First-principles data

Q: What does MACE-MPA-0 (machine-learned potential) give for InGaO3 in R3c, rhombohedral (+4.5% uniaxial strain along [0001], other dimensions held)?
A: The lowest optical-branch frequency at the BZ center (negative for an imaginary mode) is 115.0 1/cm.

Q: What does SevenNet-l3i5 (machine-learned potential) give for ZrNbN2 in P-6m2, hexagonal (+1.5% biaxial strain in the (0001) plane)?
A: The lowest optical-branch frequency at the BZ center (negative for an imaginary mode) is 141.8 1/cm.

Task: estimate the PET-OMat-S (machine-learned potential) result for ZrTi2NiSi4 in Pm.
Answer: lowest optical-branch frequency at the BZ center (negative for an imaginary mode) 99.07 1/cm

Task: estimate the LDA result for InCuGa2O4 in P-6m2, hexagonal.
Answer: lowest optical-branch frequency at the BZ center (negative for an imaginary mode) 51.23 1/cm